Crystal & System & Functional & Net p spin on the atom (in its PAW sphere) [electrons] \\
\hline
α-Al$_{2}$O$_{3}$ & Rh at the Al position (RhAl), charge -1, spin 1/2, about C1 symmetry, nucleus: O with 3 Al at 1.81 to 1.94 Å and 1 Rh at 2.03 Å, 2.03 Å from the atom with the most spin, mean of 2 alike & HSE06 hybrid DFT & 0.004 \\